Calculated properties

r2SCAN predicts that AsB<sub>3</sub>O<sub>6</sub> (C2) (under uniaxial strain of +2% in the [001] direction) has a m<sub>e</sub>* of 1.31 m_e.

PBE gives ordered Ga<sub>0.5</sub>Al<sub>0.5</sub>N (P3m1) (biaxially strained by +2% in the (0001) plane) a m<sub>e</sub>* of 0.21 m_e.

WC predicts that TaPO<sub>5</sub> (C2/c) has a m<sub>e</sub>* of 0.81 m_e.

PBE gives GeSi2O6 (C222) (+0.5% uniaxial strain along [100]) a m<sub>e</sub>* of 0.54 m_e.

r2SCAN gives RbCdCl<sub>3</sub> (P6<sub>3</sub>mc) a m<sub>e</sub>* of 0.43 m_e.

GFN1-xTB (tight binding) predicts that ordered W<sub>0.75</sub>Mo<sub>0.25</sub>Se<sub>2</sub> (Pmm2) has a m<sub>e</sub>* of 0.68 m_e.

WC predicts that In<sub>2</sub>B<sub>3</sub>N<sub>3</sub>P<sub>2</sub> (Cm) (under 5 GPa) has a m<sub>e</sub>* of 0.47 m_e.

SCAN gives a two-dimensional crystal of PbBi<sub>2</sub>Se<sub>4</sub> (uniaxial strain of +3% in the sheet plane, transverse to the shortest primitive vector) a m<sub>e</sub>* of 0.12 m_e.

r2SCAN gives ScBN<sub>2</sub> (R3m) a m<sub>e</sub>* of 1.39 m_e.

PBEsol predicts that GeSi<sub>2</sub>N<sub>4</sub> (Cc) has a m<sub>e</sub>* of 0.49 m_e.

vdW-DF2 gives MgLa<sub>2</sub>TiO<sub>6</sub> (P2<sub>1</sub>/c) (under 3 GPa) a m<sub>e</sub>* of 2.27 m_e.

revPBE predicts that InGa<sub>2</sub>P<sub>3</sub> (R3) (under 1.5 GPa) has a m<sub>e</sub>* of 0.10 m_e.

optB88-vdW predicts that ordered WSe<sub>1.5</sub>Te<sub>0.5</sub> (P3m1) has a m<sub>e</sub>* of 0.49 m_e.

WC gives ordered Ga<sub>0.75</sub>Al<sub>0.25</sub>P (P3m1) (under uniaxial strain of -2% in the [0001] direction) a m<sub>e</sub>* of 0.17 m_e.

LDA gives BAs (F-43m) (cell parameters taken from BP) a m<sub>e</sub>* of 0.29 m_e.

PBEsol gives InSc<sub>2</sub>F<sub>9</sub> (Cmmm) a m<sub>e</sub>* of 0.98 m_e.

r2SCAN predicts that ordered Sc<sub>0.5</sub>In<sub>0.5</sub>N (P3m1) has a m<sub>e</sub>* of 0.22 m_e.

PBEsol gives Mg<sub>4</sub>Zn<sub>4</sub>S<sub>5</sub>Se<sub>3</sub> (R3m) (biaxially strained by -1% in the (0001) plane) a m<sub>e</sub>* of 0.18 m_e.

PBE+D3(BJ) gives HfSSe (R3m) (under uniaxial strain of +1% in the [1-100] direction) a m<sub>e</sub>* of 0.27 m_e.

PBEsol gives InAl<sub>2</sub>N<sub>3</sub> (Cc) (ε<sub>biax</sub> = +1.5% in the (010) plane, all other strains zero) a m<sub>e</sub>* of 0.22 m_e.

PBE gives a sheet of Bi4Sb2Te9 a m<sub>e</sub>* of 0.09 m_e.

r2SCAN gives InSc5N6 (Cm) a m<sub>e</sub>* of 0.56 m_e.

PBE predicts that TiRuTe (F-43m) (biaxially strained by +4.5% in the (111) plane) has a m<sub>e</sub>* of 0.72 m_e.

PBE predicts that rock-salt BaSe (Fm-3m) (at 1.5 GPa) has a m<sub>e</sub>* of 0.40 m_e.